| formula | functional | remark | result |
|---|---|---|---|
| cubic BaS (100) grown on TiO2 (100) [P42/mnm] | r2SCAN+rVV10 with HSE06 band edges | - | barrier height for holes going from BaS to TiO2 2.56 eV; barrier height for electrons going from TiO2 to BaS 2.25 eV |
| R-3m CdCl2(0001) on Fm-3m Tl2PtCl6(111) | r2SCAN+rVV10 with HSE06 band edges | - | barrier height for holes going from CdCl2 to Tl2PtCl6 -1.46 eV; barrier height for electrons going from Tl2PtCl6 to CdCl2 0.845 eV |
| rhombohedral Sb2Te3 (0001) grown on orthorhombic Ag5SbS4 (110) | r2SCAN+rVV10 with HSE06 band edges | - | barrier height for holes going from Sb2Te3 to Ag5SbS4 1.18 eV; barrier height for electrons going from Ag5SbS4 to Sb2Te3 -0.0837 eV |
| F-43m CdTe(110) on R-3c Al2O3(01-12) | r2SCAN+rVV10 with HSE06 band edges | - | barrier height for holes going from CdTe to Al2O3 3.09 eV; barrier height for electrons going from Al2O3 to CdTe -3.81 eV |
| NaCl-type KH (100) grown on tetragonal CuInSe2 (110) | r2SCAN+rVV10 with HSE06 band edges | - | barrier height for holes going from KH to CuInSe2 -1.56 eV; barrier height for electrons going from CuInSe2 to KH 2.20 eV |
| tetragonal SnO2 (101) grown on TiO2 (100) [P42/mnm] | r2SCAN+rVV10 with HSE06 band edges | - | barrier height for holes going from SnO2 to TiO2 -0.333 eV; barrier height for electrons going from TiO2 to SnO2 -0.855 eV |
| B1 MgO (100) grown on cuprite Cu2O (110) | r2SCAN+rVV10 with HSE06 band edges | - | barrier height for holes going from MgO to Cu2O -1.13 eV; barrier height for electrons going from Cu2O to MgO 3.61 eV |
| rhombohedral ZnGeO3 (0001) grown on monoclinic In2Ge2O7 (010) | r2SCAN+rVV10 with HSE06 band edges | - | barrier height for holes going from ZnGeO3 to In2Ge2O7 -0.165 eV; barrier height for electrons going from In2Ge2O7 to ZnGeO3 0.420 eV |
| orthorhombic LaOS (110) grown on rhombohedral LiRhO2 (10-14) | r2SCAN+rVV10 with HSE06 band edges | - | barrier height for holes going from LaOS to LiRhO2 0.945 eV; barrier height for electrons going from LiRhO2 to LaOS 0.0757 eV |
| cubic PbSe (100) grown on hexagonal MgTe (10-10), lattice match 2 | r2SCAN+rVV10 with HSE06 band edges | - | barrier height for holes going from PbSe to MgTe 0.578 eV; barrier height for electrons going from MgTe to PbSe -2.22 eV |
| cubic SrTiO3 (100) grown on cubic GaP (100), lattice match 2 | r2SCAN+rVV10 with HSE06 band edges | - | barrier height for holes going from SrTiO3 to GaP -2.06 eV; barrier height for electrons going from GaP to SrTiO3 -0.940 eV |
| orthorhombic YCrO3 (100) grown on cubic InP (110) | r2SCAN+rVV10 with HSE06 band edges | - | barrier height for holes going from YCrO3 to InP -0.895 eV; barrier height for electrons going from InP to YCrO3 2.16 eV |
| tetragonal SnO2 (110) grown on cubic CsHgF3 (100), lattice match 2 | r2SCAN+rVV10 with HSE06 band edges | - | barrier height for holes going from SnO2 to CsHgF3 -0.264 eV; barrier height for electrons going from CsHgF3 to SnO2 0.258 eV |
| cubic NaF (100) grown on rhombohedral RbPrSe2 (0001), lattice match 3 | r2SCAN+rVV10 with HSE06 band edges | 4f levels left out | barrier height for holes going from NaF to RbPrSe2 -5.71 eV; barrier height for electrons going from RbPrSe2 to NaF 0.612 eV |
| Pbca HfO2(001) on Fm-3m BaS(100) | r2SCAN+rVV10 with HSE06 band edges | - | barrier height for holes going from HfO2 to BaS -1.80 eV; barrier height for electrons going from BaS to HfO2 1.14 eV |
| hexagonal GaS (0001) grown on cubic HfO2 (111), lattice match 2 | r2SCAN+rVV10 with HSE06 band edges | - | barrier height for holes going from GaS to HfO2 1.72 eV; barrier height for electrons going from HfO2 to GaS -1.44 eV |